DFT results

## tausonite (strontium titanium trioxide), point defect V_O^{0}, 40-site supercell, all Δμ = 0 relative to the elemental phases
MACE-MPA-0+D3(BJ) (machine-learned potential) results
formation energy E_f: 5.1 eV

## NbWS2Te2 [P-6m2], point defect V_W^{0}, 24-site supercell, all Δμ = 0 relative to the elemental phases
PBE+D3(BJ) results
formation energy E_f: 2.1 eV

## W3MoO12 [P4], point defect Mo_W^{0} (site 3 of 3), 32-site supercell, all Δμ = 0 relative to the elemental phases
r2SCAN meta-GGA results
remark: doubtful: it includes the strain energy of another functional's geometry
formation energy E_f: 0.9 eV

## Zr3Ta3Al2C4 [P-3m1], point defect V_Ta^{0} (6-fold site), 36-site supercell, all Δμ = 0 relative to the elemental phases
PET-OMAD-S (machine-learned potential) results
formation energy E_f: 6.9 eV

## alpha-sodium aluminum dioxide, point defect Na_Al^{0}, +1.2% biaxial strain in the (0001) plane of the ordered structure, 28-atom supercell, referenced to the pure elements
r2SCAN+rVV10 results
remark: doubtful: it includes the strain energy of another functional's geometry
formation energy E_f: 8.5 eV

## Ge2SSe [R3m], point defect H_i^{0}, 28-site supercell, all Δμ = 0 relative to the elemental phases
PET-OMat-S (machine-learned potential) results
formation energy E_f: 1.0 eV

## rock-salt hafnium(III) nitride [Fm-3m], point defect V_Hf^{0}, 32-site supercell, μ_N at the N-rich limit
SevenNet-0 (machine-learned potential) results
formation energy E_f: -1.6 eV

## KHg2 [Imma], point defect V_K^{0}, 24-site supercell, μ_K at the K-rich limit
r2SCAN meta-GGA results
formation energy E_f: 1.3 eV

## Sn3PbO4, neutral Pb vacancy in a sheet, 32-atom cell, from the pure elements
GGA-PBEsol results
formation energy E_f: 2.5 eV

## Hf3ZrO8 [I-42m], point defect H_i^{0}, 24-site supercell, all Δμ = 0 relative to the elemental phases
r2SCAN meta-GGA results
formation energy E_f: 3.2 eV

## Hf3ZrS5Se3 [Cm], point defect Zr_Hf^{0} (next to 5 S and 1 Se), 24-site supercell, all Δμ = 0 relative to the elemental phases
SevenNet-l3i5+D3(BJ) (machine-learned potential) results
formation energy E_f: 0.2 eV

## ZrTiS4 [P-3m1], neutral Zr vacancy, under +1% of biaxial strain in the (0001) plane, 24-atom cell, from the pure elements
rev-vdW-DF2 results
remark: doubtful: it includes the strain energy of another functional's geometry
formation energy E_f: 8.8 eV

## In3GaTe2Se2 [P3m1], point defect Se_Te^{0} (next to 3 In), 32-site supercell, all Δμ = 0 relative to the elemental phases
PBE+D3(BJ) results
formation energy E_f: -0.5 eV

## Zr3TaC4 [R-3m], point defect V_Zr^{0} (site 2 of 2), 32-site supercell, all Δμ = 0 relative to the elemental phases
GGA-PBE results
formation energy E_f: 8.7 eV

## NbSe2 [P63/mmc], neutral H interstitial, 24-atom cell, Nb-rich
revTPSS results
remark: doubtful: it includes the strain energy of another functional's geometry
formation energy E_f: -0.6 eV

## Ca3BN3 [P4/mmm], point defect V_N^{0} (5-fold site), 28-site supercell, all Δμ = 0 relative to the elemental phases
PBE+D4 results
remark: doubtful: it includes the strain energy of another functional's geometry
formation energy E_f: 4.3 eV

## graphite (C) [P63/mmc], neutral H interstitial, 36-atom cell, from the pure elements
rev-vdW-DF2 results
formation energy E_f: 1.6 eV

## NaBaCeAsO6 [F-43m], point defect Na_Ce^{0}, 40-site supercell, all Δμ = 0 relative to the elemental phases
SevenNet-l3i5 (machine-learned potential) results
formation energy E_f: 9.0 eV

## tetragonal CuMnAs, point defect V_As^{0}, 24-site supercell, all Δμ = 0 relative to the elemental phases
GGA-PBE results
formation energy E_f: 1.9 eV

## ZrScHg6 [P-6m2], neutral antisite Sc on the Hg sublattice (site 1 of 2), 24-atom cell, from the pure elements
vdW-DF results
remark: doubtful: it includes the strain energy of another functional's geometry
formation energy E_f: -0.5 eV

## Ge2Sc2Te5 [P-3m1], point defect H_i^{0}, 36-site supercell, all Δμ = 0 relative to the elemental phases
DFT-LDA results
remark: doubtful: it includes the strain energy of another functional's geometry
formation energy E_f: 2.2 eV

## elemental selenium (Se) [P3121], point defect Li_i^{0}, referenced to the elemental phases, 27 atoms per supercell, biaxial ε_∥ = -1% in (0001)
r2SCAN meta-GGA results
remark: doubtful: it includes the strain energy of another functional's geometry
formation energy E_f: -0.5 eV

## B2 TiOs, point defect V_Ti^{0}, 32-site supercell, μ_Os at the Os-rich limit
PET-MAD-S 1.6 (machine-learned potential) results
formation energy E_f: 3.1 eV

## BaSrSi4 [I-4m2], neutral Sr vacancy, 30-atom cell, from the pure elements
GGA-PBE results
remark: doubtful: it includes the strain energy of another functional's geometry
formation energy E_f: 3.4 eV